Simulation summary

Formula; System; Functional; Remark; Result
amorphous multicomponent oxide with In, Ga and Zn cations in a mole ratio of 4:1:1; O atom (bonded to 2 In, 1 Ga and 1 Zn at 2.06 to 2.18 Å), pristine, quenched model 4; r2SCAN meta-GGA; "such values missed their lab check; a learned potential made the glass"; "quadrupole coupling C_Q of ¹⁷O -1.11 MHz; field-gradient asymmetry η 0.86"
single N₂ molecule in an interstitial position in amorphous InGaZnO₄; void-edge site that at charge 0 holds an end-on N₂ molecule, distal N not bonded to a metal, proximal N 2.38 Å from Zn, Fermi energy at the conduction band bottom, N₂ gas as reference; HSE06 (relaxed in HSE06); "a learned potential made the glass; not checked against measurements; without dispersion; one site in one model"; formation energy (charge 0) 1.51 eV
amorphous In-Ga-Zn oxide (In:Ga:Zn = 3:1:2); "O atom (bonded to 1 In, 1 Ga and 1 Zn; 2.99 Å from the defect) at interstitial H (charge -1; as H on metal; nearest metals Ga at 1.6 Å, In at 2.2 Å, Zn at 3.2 Å, Zn at 3.3 Å and Zn at 3.3 Å)"; LAK on r2SCAN geometries; "such values missed their lab check; a learned potential made the glass; usually not the lowest form at this charge"; quadrupole coupling C_Q of ¹⁷O 3.60 MHz
initially bare Al(110), after adsorbing 1.1 I per nm²; reaction 1/2 I2(g) → I(surface), 0.90 nm² cell; r2SCAN+rVV10; this method missed its lab check; mean reaction energy (from zero up to this coverage) -1.74 eV